Computed values

AgNaO (F4̄3m) / SevenNet-0 (machine-learned potential) / formation energy per atom -0.55 eV/atom
Al₃In₂N₈Y₃ (Pm) / PET-OMat-S (machine-learned potential) / isotropic shear modulus μ (Hill approximation) 53.09 GPa / Hill-averaged Young's modulus 140.1 GPa / Poisson's ratio (Voigt–Reuss–Hill average) 0.320 / polycrystalline longitudinal sound velocity 6.341 km/s / polycrystalline transverse sound velocity 3.264 km/s / Debye temperature ΘD from the average sound velocity 447.8 K
GaAl4As5 (Imm2) / PET-MAD-S 1.6+D3(BJ) (machine-learned potential) / mean atomic volume 22.6 Å^3/atom
LiInCl4 (R-3m), at 2 GPa / PBEsol / frequency of the lowest Γ-point optical mode (negative values denote imaginary frequencies) -77.01 cm⁻¹
GaGe₂SbTe₅ (P3m1), -1.5% equibiaxial strain in (0001) / rVV10 / N(E) within ~0.2 eV of EF 0.379 states/eV per atom / energy relative to the unstrained structure 2.866 meV per atom / direction-averaged in-plane stress σip (positive for tension) -0.947 GPa
YCo4Al4Sn4 (I4/mmm) / PBE / net spin moment 0.00 Bohr magnetons per atom
CrN₃NbW (R32) / BLYP (remark: doubtful: it includes the strain energy of another functional's geometry) / formation energy per atom -0.68 eV/atom
ordered W₀.₂₅Mo₀.₇₅O₂ (P6̄m2), under uniaxial strain of -1% in the [11̄00] direction / rev-vdW-DF2 / hole eff. mass (directional harmonic avg.) 0.559 m0 / energy relative to the unstrained structure 1.652 meV per atom / axial stress under uniaxial loading (tensile positive) -4.371 GPa
face-centered cubic nickel, pressure: 12 GPa / r2SCAN / net spin moment 0.69 Bohr magnetons per atom [lab value: Ni (fcc, Fm-3m) at ambient pressure: saturation moment per atom 0.606 μB (0 K)]
WNb (Cmmm), on the lattice of WMo / MACE-MPA-0 (machine-learned potential) / isotropic shear modulus μ (Hill approximation) 114.7 GPa / Hill-averaged Young's modulus 317.6 GPa / Poisson's ratio (Voigt–Reuss–Hill average) 0.385 / polycrystalline longitudinal sound velocity 6.494 km/s / polycrystalline transverse sound velocity 2.813 km/s / Debye temperature ΘD from the average sound velocity 376.6 K
ordered SnS₀.₅Te₀.₅ (R3̄m), at the lattice parameters of Pb₂STe / PBEsol / calculated Eg 0.00 eV
AlCu₂O₄Sc (C2/m) / MACE-MPA-0 (machine-learned potential) (remark: without LO-TO splitting) / highest-frequency Γ mode without LO–TO splitting 698 cm⁻¹
O₉Pb₃SnTi₂ (P4mm), -1% equibiaxial strain in (100) / PBEsol / mean atomic volume 12.7 Å^3/atom
HfN₂Ta (P6̄m2), pressure: 8 GPa / PBEsol / unit-cell edge length a 2.992 Å / lattice constant c 5.468 Å / mass per unit volume 15.18 g/cc / average distance from each atom to its closest neighbor 2.190 Å / shortest Hf–neighbor distance in the first coordination shell 2.229 Å / distance from hafnium to the furthest atom in its first coordination sphere 2.229 Å
beta-AlGaO₃ (C2/m), under uniaxial strain of +1.5% in the [010] direction / PBEsol / me* 0.29 m0
Sr2ZrTiO6 (I4/m) / r2SCANh / calculated Eg 3.87 eV